First-principles data

Q: What does DFT-r2SCAN give for an O atom (of a hydroxyl; neighbours In at 2.11 Å (which has 4 O), In at 2.13 Å (5 O); H at 0.964 Å; 0.96 Å from the defect) at an O vacancy holding two H (charge +2; as one H on metal and a hydroxyl; the missing O was bonded to 2 In and 2 Zn; nearest metals In at 2.0 Å, In at 2.2 Å, Zn at 2.2 Å, Zn at 2.3 Å and Ga at 3.4 Å) in amorphous InGaZnO4 of low density (5.24 g/cm³) (remark: not checked against measurements; a learned potential made the glass; without the cell's charged background, about 0.2 eV higher per unit of positive charge; with the core hole its sign may differ)?
A: The O 1s BE shift (initial state only) vs. mean O BE of the defect-free film is 0.72 eV and the initial-state O 1s core-level binding energy shift relative to the same atom in the defect-free structure is 1.46 eV.